Simulation summary

formula  space group  theory  result
Ca$_{2}$TaWN$_{5}$  No. 36  r2SCAN  m*$_{h}$,a 1.2 m_0; hole effective mass along [001] 1.7 m_0; hole effective mass along [010] 3.2 m_0
Pb4SeS3  Cmmm  r2SCAN+rVV10  hole effective mass along [001] 0.15 m_0; m*$_{h}$,a 0.15 m_0; hole effective mass along [010] 0.18 m_0
NaCa$_{2}$PuO$_{6}$  No. 14  r2SCAN  hole mass 2° off the c-axis 2.0 m_0; hole effective mass along [010] 4.5 m_0; hole mass 2° off the bc-plane normal 14 m_0
Ge$_{2}$TeSe  No. 166  r2SCAN  hole effective mass in the ab plane 0.039 m_0; hole effective mass along [001] 0.030 m_0